Computed values

HSE run on Cs2CaH2F2 [I4/mmm], at 1 GPa finished: theoretical smallest direct gap = 4.569 eV
rSCAN run on Cd2 Mg2 Se1 Te3 [No. 156], shear strain of +1.5% between the [11̄00] and [112̄0] directions finished: theoretical smallest direct gap = 1.640 eV
evGW0@r2SCAN run on Ag4 Cs1 K1 Rb2 S4 [No. 12], (100) plane strained biaxially by +1% finished: theoretical smallest direct gap = 1.288 eV
HSE run on Al3 As2 Ga1 P1 Sb1 [No. 6], (001) plane strained biaxially by +1% finished: theoretical smallest direct gap = 0.938 eV, energy relative to the unstrained cell = 2.323 meV/atom, mean in-plane stress, positive in tension = 1.539 GPa
TASK run on P1 S3 Sn1 [No. 148], -1% uniaxial deformation along [112̄0] finished: theoretical smallest direct gap = 2.562 eV
mBEEF run on Cd1 Mg1 S2 [No. 115] finished: theoretical smallest direct gap = 2.962 eV
HSE12s run on LiSnBr3 [P21/m] finished: theoretical smallest direct gap = 3.501 eV
HSE run on As1 Bi1 Mg4 N6 [No. 8] finished: theoretical smallest direct gap = 2.430 eV
HSE run on Al1 B1 P2 [No. 160], at 3 GPa finished: theoretical smallest direct gap = 2.478 eV
HISS run on Cu2 Ge1 Hg1 S2 Te2 [No. 5], (010) plane strained biaxially by -1% finished: theoretical smallest direct gap = 1.165 eV, energy relative to the unstrained cell = 1.113 meV/atom, mean in-plane stress, positive in tension = -0.752 GPa
DFT-LDA run on Mg4ZnCdO6 [C2/m] finished: theoretical smallest direct gap = 2.735 eV
HSE run on Au2 Cs1 Rb1 Se4 Te2 [No. 5], +1% strain along the [100] axis, no transverse cell relaxation finished: theoretical smallest direct gap = 2.005 eV
r2SCAN+SOC run on Cd1 Te2 Zn1 [No. 25], (001) plane strained biaxially by -2% finished: theoretical smallest direct gap = 1.067 eV
evGW0@r2SCAN run on MgV2O6 [C2/m], -3.6% uniaxial strain along [100], other dimensions held (remark: doubtful: a label or description may not fit the structure that was computed) finished: theoretical smallest direct gap = 5.527 eV
HSE run on N2 P1 Rb1 [No. 227] finished: theoretical smallest direct gap = 4.365 eV
DD-r2SCANH run on Cs1 In2 K1 O2 [No. 8] finished: theoretical smallest direct gap = 2.591 eV